Simulation summary

With HSE, we obtain for the complex formed by F on the O site and an interstitial H atom in alpha-quartz SiO2 (P3221) (charge +1, spin 1/2, about C1 symmetry, nucleus: O with 2 Si at 1.57 to 1.62 Å, 2.25 Å from the atom with the most spin) (remark: this charge is never the stable one) a ¹⁷O A-tensor eigenvalue of smallest magnitude of -36.5 MHz, an intermediate-magnitude principal value of the ¹⁷O hyperfine tensor of -36.8 MHz, a ¹⁷O principal hyperfine coupling constant (largest in magnitude) of -65.9 MHz and a core correction A1c to the ¹⁷O Fermi-contact hyperfine coupling of 7.02 MHz.
With LAK on r2SCAN geometries, we obtain for an O atom (bonded to 1 In, 1 Ga and 1 Zn; 2.80 Å from the defect) at an O vacancy (charge 0; the missing O was bonded to 1 In, 1 Ga and 2 Zn; nearest metals In at 1.7 Å, Zn at 1.9 Å, Zn at 2.1 Å, Ga at 2.6 Å and In at 3.3 Å) in a-InGaZnO4 (remark: such values missed their lab check; a learned potential made the glass) an oxygen-17 quadrupolar coupling C_Q of 5.01 MHz.